formula; system; method; remark; electronic reaction energy [eV]; reaction free energy with each gas at 1 bar (200 °C) [eV]; reaction free energy with each gas at 1 bar (300 °C) [eV]; reaction free energy with each gas at 1 bar (400 °C) [eV]
the reaction Cu(acac)2(g) + 2/7 (CH3)3CNH2(g) → Cu(s) + 2 CH3CHO(g) + 16/7 CH3CCH(g) + 2/7 CO(g) + 2/7 NO(g) + 5/7 O2(g); acac: acetylacetonate; rev-vdW-DF2; this method missed its lab check, putting depositions too far uphill; 8.99; 5.04; 4.32; 3.59
reaction Co(tmeda)Cl2(g) + 3 SiH3CH3(g) → CoSi2(s) + tmeda(g) + SiCl2(g) + 3/2 C2H2(g) + 15/2 H2(g); tmeda: tetramethylethylenediamine; rev-vdW-DF2; this method missed its lab check, putting depositions too far uphill; 4.63; -0.24; -1.06; -1.90